{"compound": "fluorinated α-Al2O3(0001), with 10.2 F per nm²", "system": "top Al atom (originally bonded to 3 F and 3 O) carrying 1 Br (the surface has 1 F fewer), in a rebuilt form of the surface, 1.37 nm² cell", "method": "r²SCAN+rVV10", "remark": "the starting site has a lower form; the surface has many rebuilt forms, and lower ones may exist", "Bader atomic charge of Al [e]": 2.59, "displacement of the Al atom toward the vacuum [Å]": 0.00, "shortest surface bond of the Al atom [Å]": 1.89, "number of surface atoms still bonded to the Al atom": 4}
{"compound": "(011̄2) surface of α-AlF₃ at its pentacoordinate site", "system": "top Al atom (originally bonded to 5 F) carrying 1 Cl (the surface has 1 F fewer), 1.92 nm² slab cell", "method": "r²SCAN+rVV10", "remark": "a state may be metastable", "Bader atomic charge of Al [e]": 2.62, "displacement of the Al atom toward the vacuum [Å]": 0.04, "shortest surface bond of the Al atom [Å]": 1.74, "number of surface atoms still bonded to the Al atom": 4}
{"compound": "amorphous AlOF", "system": "top Al atom (originally bonded to 4 F and 2 O) carrying 1 TMEDA (TMEDA = tetramethylethylenediamine), on a reconstructed surface, cell area 1.39 nm²", "method": "r²SCAN+rVV10", "remark": "a state may be metastable; one site of one small amorphous model", "Bader atomic charge of Al [e]": 2.62, "total Bader charge on the ligands [e]": 0.10, "displacement of the Al atom toward the vacuum [Å]": -0.05, "shortest surface bond of the Al atom [Å]": 1.76, "number of surface atoms still bonded to the Al atom": 5}